{"formula": "amorphous Ga-Zn oxide (Ga:Zn = 5:1)", "case": "O atom (of a hydroxyl; neighbours Ga at 1.90 Å (which has 4 O), Ga at 2.01 Å (5 O); H at 1.001 Å; 1.0 Å from the defect) at interstitial H (charge -1; as a hydroxyl; nearest metals Ga at 2.3 Å, Ga at 2.4 Å, Ga at 2.6 Å, Zn at 2.7 Å and Ga at 3.1 Å)", "xc": "LAK on r²SCAN geometries", "remark": "such values missed their lab check; a learned potential made the glass; metals trap two of the electrons", "nuclear quadrupole coupling constant C_Q of ¹⁷O [MHz]": 5.89, "electric-field-gradient (EFG) asymmetry η": 0.54}
{"formula": "amorphous Ga-Zn mixed oxide with a molar Ga-to-Zn ratio of 1:5", "case": "O atom (bonded to 4 Zn; to 5 Zn without the defect; 2.99 Å from the defect) at interstitial H (charge +1; as a hydroxyl; nearest metals Zn at 2.4 Å, Zn at 2.5 Å, Zn at 2.6 Å, Zn at 2.8 Å and Zn at 2.8 Å)", "xc": "HSE06 on r²SCAN geometries", "remark": "such values missed their lab check; a learned potential made the glass", "nuclear quadrupole coupling constant C_Q of ¹⁷O [MHz]": 2.79}
{"formula": "amorphous In-Zn oxide (In:Zn = 1:1)", "case": "O atom (neighbours Zn at 1.87 Å (which has 3 O), Zn at 1.94 Å (4 O), Zn at 2.03 Å (4 O), Zn at 2.14 Å (4 O); 2.28 Å from the defect) at an O vacancy (charge +2; the missing O was bonded to 1 In and 2 Zn; nearest metals Zn at 2.1 Å, Zn at 2.1 Å, In at 2.5 Å, In at 3.4 Å and Zn at 3.5 Å)", "xc": "r2SCAN", "remark": "such values missed their lab check; a learned potential made the glass", "nuclear quadrupole coupling constant C_Q of ¹⁷O [MHz]": 4.43, "electric-field-gradient (EFG) asymmetry η": 0.63}
{"formula": "amorphous InGaZnO_x (In/Ga/Zn molar ratio 1/2/1)", "case": "O atom (bonded to 1 In and 2 Ga; 3.52 Å from the defect) at interstitial H (charge +1; as a hydroxyl; nearest metals Ga at 2.4 Å, Ga at 2.4 Å, Zn at 2.6 Å, Zn at 2.7 Å and In at 2.8 Å)", "xc": "HSE06 on r²SCAN geometries", "remark": "such values missed their lab check; a learned potential made the glass", "nuclear quadrupole coupling constant C_Q of ¹⁷O [MHz]": 5.63}
{"formula": "amorphous InGaZnO_x (In/Ga/Zn molar ratio 2/3/1)", "case": "O atom (bonded to 1 In, 1 Ga and 1 Zn; 3.70 Å from the defect) at interstitial H (charge -1; as a hydroxyl; nearest metals Ga at 2.3 Å, Zn at 2.5 Å, Zn at 2.8 Å, Ga at 2.9 Å and In at 2.9 Å)", "xc": "LAK on r²SCAN geometries", "remark": "such values missed their lab check; a learned potential made the glass; it may ionize in a larger cell; metals trap two of the electrons, and in HSE06 such forms are almost never as stable as charge +1", "nuclear quadrupole coupling constant C_Q of ¹⁷O [MHz]": 4.08}
{"formula": "amorphous In-Ga mixed oxide with a molar In-to-Ga ratio of 1:5", "case": "O atom (bonded to 2 In and 1 Ga; 2.59 Å from the defect) at an O vacancy holding one H (charge -1; as H on metal; the missing O was bonded to 1 In and 2 Ga; nearest metals Ga at 1.3 Å, Ga at 2.0 Å, In at 2.2 Å, Ga at 3.5 Å and Ga at 3.6 Å)", "xc": "r2SCAN", "remark": "such values missed their lab check; a learned potential made the glass; metals trap two of the electrons, and in HSE06 such forms are almost never as stable as charge +1", "nuclear quadrupole coupling constant C_Q of ¹⁷O [MHz]": 5.17, "electric-field-gradient (EFG) asymmetry η": 0.63}
{"formula": "amorphous In-Zn mixed oxide with a molar In-to-Zn ratio of 1:2", "case": "O atom (neighbours Zn at 1.95 Å (which has 4 O), Zn at 1.98 Å (4 O), In at 2.04 Å (5 O), Zn at 2.06 Å (4 O); 3.08 Å from the defect) at an O vacancy with one H 3.9 Å away (charge -1; as H on metal; the missing O was bonded to 1 In and 3 Zn; the metals nearest to the vacant site are In at 1.7 Å, Zn at 1.8 Å, In at 2.4 Å, In at 2.5 Å and Zn at 3.2 Å)", "xc": "HSE06 on r²SCAN geometries", "remark": "such values missed their lab check; a learned potential made the glass; it may ionize in a larger cell; metals trap two of the electrons, and in HSE06 such forms are almost never as stable as charge +1; includes a lasting rearrangement of the glass; the sign means little, as η is near 1", "nuclear quadrupole coupling constant C_Q of ¹⁷O [MHz]": 3.50, "electric-field-gradient (EFG) asymmetry η": 0.99}
{"formula": "amorphous In-Ga-Zn oxide (In:Ga:Zn = 2:1:3)", "case": "O atom (bonded to 2 In and 2 Zn; 3.32 Å from the defect) at an O vacancy holding one H (charge -1; as H on metal; the missing O was bonded to 2 In and 2 Zn; nearest metals Zn at 1.5 Å, In at 1.7 Å, Zn at 2.1 Å, In at 2.5 Å and In at 3.5 Å)", "xc": "LAK on r²SCAN geometries", "remark": "such values missed their lab check; a learned potential made the glass; it may ionize in a larger cell; metals trap two of the electrons, and in HSE06 such forms are almost never as stable as charge +1; the sign means little, as η is near 1", "nuclear quadrupole coupling constant C_Q of ¹⁷O [MHz]": -1.68}
{"formula": "amorphous In-Ga mixed oxide with a molar In-to-Ga ratio of 1:2", "case": "O atom (bonded to 2 In and 1 Ga; 3.25 Å from the defect) at interstitial H (charge -1; as a hydroxyl; nearest metals Ga at 2.5 Å, In at 2.6 Å, Ga at 2.8 Å, In at 2.9 Å and Ga at 2.9 Å)", "xc": "r2SCAN", "remark": "such values missed their lab check; a learned potential made the glass; metals trap two of the electrons, and in HSE06 such forms are almost never as stable as charge +1; includes a lasting rearrangement of the glass", "nuclear quadrupole coupling constant C_Q of ¹⁷O [MHz]": -2.99, "electric-field-gradient (EFG) asymmetry η": 0.72}
{"formula": "amorphous In-Zn mixed oxide with a molar In-to-Zn ratio of 2:1", "case": "O atom (bonded to 4 In; 3.45 Å from the defect) at an O vacancy with one H 3.1 Å away (charge -1; as H on metal; the missing O was bonded to 3 In; the metals nearest to the vacant site are In at 1.5 Å, In at 2.1 Å, In at 2.4 Å, Zn at 2.4 Å and In at 3.6 Å)", "xc": "HSE06 on r²SCAN geometries", "remark": "such values missed their lab check; a learned potential made the glass; it may ionize in a larger cell; metals trap two of the electrons, and in HSE06 such forms are almost never as stable as charge +1; includes a lasting rearrangement of the glass", "nuclear quadrupole coupling constant C_Q of ¹⁷O [MHz]": -1.78}
{"formula": "amorphous In-Ga mixed oxide with a molar In-to-Ga ratio of 2:1", "case": "O atom (bonded to 2 In and 2 Ga; 3.35 Å from the defect) at an O vacancy holding one H (charge +1; as H on metal; the missing O was bonded to 4 In; nearest metals In at 2.2 Å, In at 2.2 Å, In at 2.4 Å, In at 2.6 Å and In at 3.6 Å)", "xc": "HSE06 on r²SCAN geometries", "remark": "such values missed their lab check; a learned potential made the glass; the sign means little, as η is near 1", "nuclear quadrupole coupling constant C_Q of ¹⁷O [MHz]": 3.07}
{"formula": "amorphous InGaZnO_x (In/Ga/Zn molar ratio 2/1/2)", "case": "O atom (bonded to 1 In and 3 Zn; 3.97 Å from the defect) at an O vacancy holding one H (charge -1; as H on metal; the missing O was bonded to 3 In and 1 Ga; nearest metals Ga at 1.8 Å, In at 2.2 Å, In at 2.4 Å, In at 2.5 Å and Ga at 3.4 Å)", "xc": "HSE06 on r²SCAN geometries", "remark": "such values missed their lab check; a learned potential made the glass; it may ionize in a larger cell; metals trap two of the electrons, and in HSE06 such forms are almost never as stable as charge +1", "nuclear quadrupole coupling constant C_Q of ¹⁷O [MHz]": 1.28}
{"formula": "amorphous InGaZnO_x (In/Ga/Zn molar ratio 5/1/6)", "case": "O atom (bonded to 1 In and 3 Zn; 2.65 Å from the defect) at interstitial H (charge -1; as a hydroxyl; nearest metals Zn at 2.3 Å, Zn at 2.4 Å, Zn at 2.5 Å, In at 2.9 Å and Zn at 2.9 Å)", "xc": "r2SCAN", "remark": "such values missed their lab check; a learned potential made the glass; it may ionize in a larger cell; metals trap two of the electrons, and in HSE06 such forms are almost never as stable as charge +1; includes a lasting rearrangement of the glass", "nuclear quadrupole coupling constant C_Q of ¹⁷O [MHz]": -1.49, "electric-field-gradient (EFG) asymmetry η": 0.83}
{"formula": "amorphous Ga-Zn mixed oxide with a molar Ga-to-Zn ratio of 1:2", "case": "O atom (bonded to 1 Ga and 3 Zn; 2.78 Å from the defect) at an O vacancy with one H 3.8 Å away (charge -1; as H on metal; the missing O was bonded to 2 Ga and 1 Zn; the metals nearest to the vacant site are Zn at 1.7 Å, Ga at 1.8 Å, Zn at 2.1 Å, Zn at 2.4 Å and Zn at 2.8 Å)", "xc": "LAK on r²SCAN geometries", "remark": "such values missed their lab check; a learned potential made the glass; metals trap two of the electrons, and in HSE06 such forms are almost never as stable as charge +1", "nuclear quadrupole coupling constant C_Q of ¹⁷O [MHz]": -1.63}
{"formula": "low-density a-InGaZnO4 model with ρ = 4.75 g·cm⁻³", "case": "O atom (bonded to 2 In and 1 Ga; 3.86 Å from the defect) at an O vacancy (charge +2; the missing O was bonded to 2 In and 1 Ga; nearest metals Ga at 2.1 Å, In at 2.3 Å, In at 3.2 Å, In at 3.2 Å and Zn at 4.0 Å)", "xc": "LAK on r²SCAN geometries", "remark": "such values missed their lab check; a learned potential made the glass; includes a lasting rearrangement of the glass", "nuclear quadrupole coupling constant C_Q of ¹⁷O [MHz]": 3.51}
{"formula": "amorphous InGaZnO_x (In/Ga/Zn molar ratio 1/3/2)", "case": "O atom (bonded to 2 Ga and 1 Zn; 2.70 Å from the defect) at an O vacancy (charge 0; the missing O was bonded to 1 In and 2 Ga; nearest metals Ga at 1.8 Å, In at 1.8 Å, Ga at 2.8 Å, Ga at 3.3 Å and Zn at 3.3 Å)", "xc": "r2SCAN", "remark": "such values missed their lab check; a learned potential made the glass", "nuclear quadrupole coupling constant C_Q of ¹⁷O [MHz]": 5.60, "electric-field-gradient (EFG) asymmetry η": 0.39}